Simulation summary

- the reaction NH3* → NH2* + H* on Mo(321) precovered with 10.8 F per nm², 1.11 nm² cell: optB88-vdW//rev-vdW-DF2 (remark: not checked against measurements) Δ$_r$E for separately adsorbed species -0.11 eV